Simulation summary

compound & system & functional & remark & result \\
\hline
the reaction (CH3)3CNH2* → (CH3)3CNH* + H* on Mo(110) precovered with 5.3 I per nm² & 1.12 nm² cell & optB88-vdW//rev-vdW-DF2 & the same calculation in rev-vdW-DF2 missed its lab check on clean surfaces' barriers; the layer rearranges into a higher form than its reference, and a lower one may exist; any barrier to entering the layer is left out & apparent activation energy relative to the gas-phase reactant 0.24 eV \\
missing O atom near the interface of amorphous La$_2$O$_3$ with amorphous HfO$_2$ & 2.3 Å from interface 1 in a-La$_2$O$_3$, coordinated by 4 La & HSE & one site in one model; a metastable level; the glass itself may hold the carrier; includes a wider rearrangement of the stack; this method missed its lab check; includes rebonding & vertical CTL (+1 → 0) referenced to the VBM of a-La$_2$O$_3$ 4.85 eV; structural relaxation energy after vertical charging, q = +1 to q = 0 1.11 eV; vertical CTL (0 → +1) referenced to the VBM of a-La$_2$O$_3$ 3.01 eV; structural relaxation energy after vertical charging, q = 0 to q = +1 0.73 eV; total mass-weighted displacement, +1/0 16.9 amu^½ Å \\